Simulation summary

At the HSE12s level, Nb incorporated on the Ta sublattice (NbTa) (site 1 of 2) in Ta3Mo13 (Amm2) (sublattice concentration 1/6) shows a density of states within about 0.4 eV of the Fermi level of 0.409 states/eV per atom.

According to r2SCAN, PtS (P42/m) has a lattice constant a of 6.450 Å and a lattice constant c of 6.616 Å.

At the PBEsol level, the (11-20) facet of Hf4GaGeC2 (P-6m2) (8.2 Å thick layer) shows a work function of 3.4 eV.

At the PBEsol level, Ti2TaAl3 (Cmmm) shows an elastic Debye temperature of 462.6 K.

According to BEEF-vdW, RhNi3Pd2 (P4/mmm) has a net magnetic moment of 0.6 μB per atom.

According to LDA, the (110) facet of Li2CdTl (F-43m) (4.8 Å thick layer) (remark: doubtful: it includes the strain energy of another functional's geometry) has a surface energy of 0.8 J/m².

At the HSE06 level, Rb4IBr3F4 (Amm2) shows a density of 3.801 g/cm³, a mean distance to the nearest neighbour of 2.578 Å, a lattice constant a of 5.802 Å, a lattice constant b of 5.815 Å, a lattice constant c of 20.31 Å and a mean distance from I to its 2 nearest neighbours of 2.460 Å.

According to GAM, BaSr2Te2S (C2/c) (remark: doubtful) has a mean electron effective mass of 0.45 electron masses.

At the r2SCAN+rVV10 level, CsKAgSb (P2_1/m) shows a calculated widest gap near the Fermi level of 1.222 eV and a calculated gap between filled and empty levels of 1.222 eV.

At the r2SCAN level, the (11-20) facet of HfZr2MoC4 (R3m) (6.5 Å thick layer) shows a mean distance to the nearest neighbour of 2.116 Å, a distance between the film's outermost nuclei of 4.794 Å and a shortest distance between two atoms of 1.980 Å.

At the r2SCAN level, a neutral Ni vacancy (VNi) (site 2 of 4) in TaNi9Si2 (P4/mmm) (pure-element reservoirs, 48-atom supercell) shows a formation energy of 1.6 eV.

According to r2SCAN+SOC, Ga4AlPSb4 (R3m) (remark: doubtful: it includes the strain energy of another functional's geometry) has a formation energy of -0.3 eV per atom.